Within BEEF-vdW, PbSnIn2Au8Sb4 (Cmmm) (remark: doubtful: it includes the strain energy of another functional's geometry) is found to have an energy of mixing from Au4InSnSb2 and Au4InPbSb2 in the I4/mmm structure of -1.755 meV/atom.